{"compound": "cubic Y2O3", "space_group": "Ia-3", "system": "Mn on Y's site, in its lowest form at each charge", "method": "DD-r²SCAN", "remark": "the supercell may bias an open shell's anisotropy; not checked against measurements", "minimum principal component of the elastic dipole tensor, charge state +1, Fermi level at the valence band maximum (positive for expansion) [eV]": -19.2, "second-largest principal value of the elastic dipole tensor P_ij at q = +1 with the Fermi level at the valence band edge (positive sign for expansion) [eV]": -19.2, "maximum principal elastic dipole, charge +1, E_F − E_VBM = 0 (positive for expansion) [eV]": -15.3}
{"compound": "β-Si₃N₄", "system": "interstitial gold atom, most favourable atomic arrangement for each defect charge", "method": "r2SCAN", "remark": "not checked against measurements", "minimum principal component of the elastic dipole tensor, charge state +1, Fermi level at the valence band maximum (positive for expansion) [eV]": 3.9, "second-largest principal value of the elastic dipole tensor P_ij at q = +1 with the Fermi level at the valence band edge (positive sign for expansion) [eV]": 9.5, "maximum principal elastic dipole, charge +1, E_F − E_VBM = 0 (positive for expansion) [eV]": 9.5}
{"compound": "alpha-quartz SiO2", "space_group": "P3221", "system": "Sc on Si's site, in its lowest form at each charge", "method": "DD-r²SCAN", "remark": "the supercell may bias an open shell's anisotropy; not checked against measurements", "algebraically smallest eigenvalue of P_ij, the elastic dipole tensor, in the 0 charge state (positive if the crystal expands) [eV]": 0.8, "P_2 (q = 0), elastic dipole tensor eigenvalue with P_1 ≤ P_2 ≤ P_3 (positive for expansion) [eV]": 2.9, "elastic dipole tensor, max. principal value (q = 0, > 0 for expansion) [eV]": 10.9}
{"compound": "diamond cubic Si", "space_group": "Fd-3m", "system": "Tl on Si's site, in its lowest form at each charge", "method": "HSE06", "algebraically smallest eigenvalue of P_ij, the elastic dipole tensor, in the 0 charge state (positive if the crystal expands) [eV]": 2.9, "P_2 (q = 0), elastic dipole tensor eigenvalue with P_1 ≤ P_2 ≤ P_3 (positive for expansion) [eV]": 10.1, "elastic dipole tensor, max. principal value (q = 0, > 0 for expansion) [eV]": 10.1}
{"compound": "CaF₂", "space_group": "Fm-3m, No. 225", "system": "calcium-site vacancy, most favourable atomic arrangement for each defect charge", "method": "r2SCAN", "remark": "the supercell may bias an open shell's anisotropy; not checked against measurements", "minimum principal component of the elastic dipole tensor, charge state -1, Fermi level at the valence band maximum (positive for expansion) [eV]": 1.8, "second-largest principal value of the elastic dipole tensor P_ij at q = -1 with the Fermi level at the valence band edge (positive sign for expansion) [eV]": 6.8, "maximum principal elastic dipole, charge -1, E_F − E_VBM = 0 (positive for expansion) [eV]": 7.2}
{"compound": "hexagonal GaN", "system": "native nitrogen interstitial, most favourable atomic arrangement for each defect charge", "method": "HSE06", "remark": "not checked against measurements", "minimum principal component of the elastic dipole tensor, charge state +1, Fermi level at the valence band maximum (positive for expansion) [eV]": 12.6, "second-largest principal value of the elastic dipole tensor P_ij at q = +1 with the Fermi level at the valence band edge (positive sign for expansion) [eV]": 13.9, "maximum principal elastic dipole, charge +1, E_F − E_VBM = 0 (positive for expansion) [eV]": 22.0}
{"compound": "monoclinic ZrO2", "space_group": "P21/c", "system": "Ba on Zr's site, in its lowest form at each charge", "method": "r2SCAN", "remark": "not checked against measurements", "minimum principal component of the elastic dipole tensor, charge state -2, Fermi level at the valence band maximum (positive for expansion) [eV]": 12.8, "second-largest principal value of the elastic dipole tensor P_ij at q = -2 with the Fermi level at the valence band edge (positive sign for expansion) [eV]": 25.3, "maximum principal elastic dipole, charge -2, E_F − E_VBM = 0 (positive for expansion) [eV]": 34.6}
{"compound": "InGaZnO₄", "space_group": "P2/m, No. 10", "system": "interstitial fluorine atom, cation-ordered phase, lowest-total-energy configuration at each defect charge", "method": "HSE06", "remark": "the same atoms are lower as another defect; the supercell may bias an open shell's anisotropy; not checked against measurements", "minimum principal component of the elastic dipole tensor, charge state +1, Fermi level at the valence band maximum (positive for expansion) [eV]": 11.5, "second-largest principal value of the elastic dipole tensor P_ij at q = +1 with the Fermi level at the valence band edge (positive sign for expansion) [eV]": 14.4, "maximum principal elastic dipole, charge +1, E_F − E_VBM = 0 (positive for expansion) [eV]": 18.0}